First-principles data

Cl substituting for O (site 2 of 5) in K2MgH4Cr2O10 [P-1] (1 in 20) was studied in r²SCAN, where its net spin magnetization integrated over the cell equals 1 Bohr magnetons and its largest atomic spin magnetic moment equals 0.753 Bohr magnetons.
A neutral vacancy on the Hf sublattice (next to 2 C and 4 N) in Hf3TaC2N2 [Cmmm] (32-atom simulation cell) was studied in r²SCAN, where its average outward displacement of the defect's nearest neighbors equals 0.125 Å and its largest host-atom relaxation distance equals 0.148 Å.
K2Cu3Ge5O14 [P-1] was studied in PBEsol+D3(BJ) (remark: doubtful: it includes the strain energy of another functional's geometry), where its formation energy per atom equals -1.46 eV/atom.
CdSn5Te2S4 [C2/m] was studied in GW (G0W0@r2SCAN), where its theoretical Eg equals 0.29 eV.
Within EAM (force field), Ta11W [Cmmm] is found to have a lowest optical phonon frequency at Γ (imaginary shown as negative) of 70.12 cm^-1.
Within r2SCAN+SOC, Zr substituting for Ta in Ti3TaIn2C2 [P3m1] (1 in 4) is found to have a density of states N(E) averaged over approximately EF ± 0.4 eV of 0.360 states/eV per atom.
Within PBEsol, WCu4Al3 [P4/mmm] is found to have a density of states N(E) averaged over approximately EF ± 0.2 eV of 0.286 states/eV per atom, a C11 of 220.6 GPa, a C12 of 115.2 GPa, a C13 of 158.7 GPa, a C33 of 143.8 GPa and a C44 of 90.85 GPa.
Within vdW-DF2, the (110) surface of Sc5Bi4Se [I4/mmm] (film 11.7 angstroms in thickness) is found to have a density of states N(E) averaged over approximately EF ± 0.2 eV of 0.326 states/eV per atom.